| Compound | Symmetry | Case | Functional | Remark | Result |
|---|---|---|---|---|---|
| baddeleyite-type hafnia | - | Sc_Hf-W_Hf associate, charge -1, spin 1, about C1 symmetry, nucleus: O with 2 Hf at 2.04 to 2.10 Å and 1 W at 2.06 Å, 2.06 Å from the atom with the most spin | r²SCAN on HSE06 geometries | - | C_Q(¹⁷O) -2.72 MHz; spin density integrated over the atom's Voronoi cell 0.087 electrons |
| rutile SnO2 | P42/mnm | Mn on Sn's site, charge +1, spin 2, about C2v symmetry, nucleus: O with 1 Mn at 2.05 Å and 2 Sn at 2.25 Å, 2.05 Å from the atom with the most spin | r²SCAN on HSE06 geometries | - | C_Q(¹⁷O) -5.92 MHz; spin density integrated over the atom's Voronoi cell 0.593 electrons |
| hafnon (hafnium orthosilicate) | - | vanadium replacing hafnium, charge -1, spin 1, about Cs symmetry, nucleus: O with 1 Si at 1.62 Å, 1 Hf at 2.10 Å and 1 V at 2.28 Å, 2.28 Å from the atom with the most spin | HSE06 | the sign means little, as η is near 1 | C_Q(¹⁷O) 3.01 MHz; quadrupole asymmetry parameter 0.92 |
| monoclinic gallium(III) oxide | - | Be_Ga-S_O associate, charge 0, spin 1/2, on the Ga site with 4 O at a mean 1.84 Å and the O site with 3 Ga at a mean 1.91 Å, about Cs symmetry, nucleus: O with 3 Ga at 1.84 to 1.93 Å, 3.07 Å from the atom with the most spin, mean of 2 alike | r²SCAN on HSE06 geometries | this charge is never the stable one | C_Q(¹⁷O) 6.56 MHz; spin density integrated over the atom's Voronoi cell 0.020 electrons |
| ordered Hf0.5Zr0.5O2 | #7 | Ga_Hf-La_Zr associate, polar orthorhombic phase, Hf and Zr in alternate (001) planes, charge -1, spin 1/2, about C1 symmetry, nucleus: O with 1 Ga at 1.93 Å, 1 Zr at 2.10 Å, 1 O at 2.13 Å and 1 La at 2.43 Å, 2.13 Å from the atom with the most spin | DD-PBE0 on HSE06 geometries | this charge is never the stable one; the sign means little, as η is near 1 | C_Q(¹⁷O) -6.26 MHz |
| α-Al2O3 | R-3c | Mg on Al's site next to Mg on Al's site, charge 0, spin 1, about Ci symmetry, nucleus: O with 4 Al at 1.87 to 2.04 Å, 2.51 Å from the atom with the most spin, mean of 2 alike | DD-PBE0 on HSE06 geometries | the sign means little, as η is near 1 | C_Q(¹⁷O) -0.93 MHz |
| tetragonal germania | - | N_O-v_O associate, charge 0, spin 1/2, about C2v symmetry, nucleus: O with 3 Ge at 1.88 to 1.92 Å, 3.52 Å from the atom with the most spin, mean of 2 alike | r²SCAN on HSE06 geometries | this charge is never the stable one | C_Q(¹⁷O) 8.41 MHz; spin density integrated over the atom's Voronoi cell 0.019 electrons |
| wurtzite zinc(II) oxide | #186 | point defect Ir_Zn, charge +2, spin 1/2, about Cs symmetry, nucleus: O with 4 Zn at 1.94 to 1.98 Å, 5.05 Å from the atom with the most spin, mean of 2 alike | DD-PBE0 on HSE06 geometries | sensitive to the k-mesh | C_Q(¹⁷O) -0.41 MHz; spin density integrated over the atom's Voronoi cell 0.005 electrons |
| A-type lanthana | - | point defect C_O, charge 0, spin 1, on the O site with 6 La at a mean 2.73 Å, about C2h symmetry, nucleus: O with 4 La at 2.37 to 2.43 Å, 3.14 Å from the atom with the most spin, mean of 4 alike | r²SCAN on HSE06 geometries | - | C_Q(¹⁷O) -0.45 MHz; spin density integrated over the atom's Voronoi cell 0.026 electrons |
| baddeleyite (zirconium dioxide) | - | Nb_Zr-Y_Zr associate, charge -1, spin 1/2, about C1 symmetry, nucleus: O with 1 Nb at 2.01 Å, 1 Zr at 2.02 Å and 1 Y at 2.19 Å, 2.01 Å from the atom with the most spin | r²SCAN on HSE06 geometries | - | C_Q(¹⁷O) 1.71 MHz; spin density integrated over the atom's Voronoi cell 0.009 electrons |
| tetragonal STO | #140 | point defect Re_Ti, charge +1, spin 1, about C1 symmetry, nucleus: O with 1 Re at 1.94 Å, 1 Ti at 2.02 Å and 2 Sr at 2.69 to 2.79 Å, 1.94 Å from the atom with the most spin | r²SCAN on HSE06 geometries | some of the distortion may be the host's own | C_Q(¹⁷O) -2.15 MHz; spin density integrated over the atom's Voronoi cell 0.061 electrons |
| B1 magnesia | - | point defect S_O, charge +3, spin 1/2, about C1 symmetry, nucleus: O with 6 Mg at 2.10 to 2.17 Å, 2.84 Å from the atom with the most spin | r²SCAN on HSE06 geometries | this charge is never the stable one | C_Q(¹⁷O) 1.62 MHz; spin density integrated over the atom's Voronoi cell 0.096 electrons |